Calculated properties

Crystal, Space group, Case, Method, Remark, Result
(010) AgIn2SbTe2 surface, #36, slab thickness = 11.8 Å, HISS, -, E_vac − E_VBM 5.35 eV
(11-20) Y3PdAg2 surface, #164, slab thickness = 10.0 Å, MACE-MPA-0 (machine-learned potential), -, surface energy per unit area 0.86 J m⁻²
Sr2CuO3, #71, "substitutional La on the Sr site (La_Sr), 1/10 substitution", r²SCAN+SOC, -, DOS within ~0.4 eV of EF 0.170 states/eV per atom
YIr2P2, #129, -, LDA, -, DOS within ~0.2 eV of EF 0.383 states/eV per atom
1T-PdTe2, -, "substitutional Ge on the Pd site (Ge_Pd), 1/9 substitution", LDA, doubtful, DOS within ~0.4 eV of EF 0.464 states/eV per atom
Zr2NiCu, P21/m, "(001) surface, 17.8 Å film", GGA-PBEsol, -, DOS within ~0.2 eV of EF 0.981 states/eV per atom
Zn2TiO4, Fd-3m, "neutral Zn vacancy, 28-atom cell, from the pure elements", HSE, doubtful: it includes the strain energy of another functional's geometry, defect formation energy 7.35 eV
Nb3V2N5, #187, "substitutional As on the N site (As_N) (next to 3 Nb and 3 V), 1/20 substitution", GGA-PBEsol, -, DOS within ~0.4 eV of EF 0.226 states/eV per atom